Computed values

When KNi4O8 (space group R-3m) is calculated with r2SCAN (remark: the magnetic order is undecided), the net moment is 0.1 μB/atom.

We ran PBEsol on Lu4InTe3 (space group P2/c) and found that its net moment is 0.0 μB/atom.